Calculated properties

formula	space group	system	functional	remark	ionisation energy [eV]
BaMn2P2	I4/mmm	(101) surface, ending in half a plane of Ba over Mn, from the bulk band edges	HSE06	-	2.62
RbPrTe4	P4/nbm	(101) surface, ending in Te over Te and RbPr, from the bulk band edges	HSE06	4f levels left out	4.02
stillwellite-type BBaO5P (10-10) surface	-	terminated by a half-occupied layer of O over a half-occupied layer of O and BaP, from the bulk band edges	r2SCAN	-	7.17
Y2Cu(SO4)2(TeO3)2	P-1	(001) surface, ending in Y over O, from the bulk band edges	r2SCAN	-	6.63
CaIrO3-type GeMgO3 (001) surface	-	terminated by MgO over O, from the bulk band edges	HSE06	-	7.58
SrCuSbOSe2	P21/m	(100) surface, ending in Se over Sb, from the bulk band edges	r2SCAN	-	5.21
PSbSr3 (001) surface	Pnma, #62	terminated by 2 Sr over Sr, from the bulk band edges	HSE06	-	3.26
C10H8Br4CdN2	P21/c	(11-2) surface, ending in Br (out of HBr2) over C3H3Br (out of C5H4Br), C2NH2 (out of C3NH2), CdC3H2Br (out of CdC4H2Br2), C2NH (out of C3NH2), C5H3Br (out of C5H4Br) and N, from the bulk band edges	HSE06	-	6.99